First-principles data

crystal & symmetry & functional & formation enthalpy [eV/atom] \\
\hline
hexagonal PtBa & P63/mmc, hexagonal & r2SCAN & -0.89 \\
monoclinic Ag2Mo3O12Se & P21/c, monoclinic & r2SCAN & -1.56 \\
cubic Pd2ScSb & Fm-3m, cubic & r2SCAN & -0.85 \\
rhombohedral Th3Cs4O8 & R-3m, rhombohedral & r2SCAN & -2.80 \\
Ge3Se2Br2 & C2/c & r2SCAN+rVV10 & -0.33 \\
triclinic RbI2 & P-1, triclinic & rev-vdW-DF2 & -0.99 \\
cubic TiPdBa2O6 & Fm-3m, cubic & HSE06 & -2.29 \\
NaPdH & P4/mmm & r2SCAN & -0.23 \\
KNaNiP & P21/m & r2SCAN+rVV10 & -0.37 \\
NaLuF4 & Cmc21 & r2SCAN+rVV10 & -3.84 \\
SrTi(BO3)2 & R-3 & HSE06 & -2.93 \\
orthorhombic PbSrCl4 & Pmn21, orthorhombic & r2SCAN+rVV10 & -2.20 \\
hexagonal InPtLa & P-62m, hexagonal & r2SCAN & -1.10 \\
tetragonal Bi4Pd2Cs & P4/mmm, tetragonal & r2SCAN+rVV10 & -0.23 \\
monoclinic Si3P2 & C2/m, monoclinic & r2SCAN & -0.10 \\
LiMgRh3Zn & P-6 & r2SCAN & -0.30 \\